Computed values

Task: estimate the r2SCAN result for an O atom (bonded to 2 Ga and 2 Zn at 1.88 to 2.26 Å) in amorphous-phase InGaZnO<sub>4</sub> (defect-free, quenched sample 5) (remark: such values missed their lab check; a learned potential made the glass).
Answer: C_Q(¹⁷O) -3.40 MHz and η<sub>Q</sub> 0.88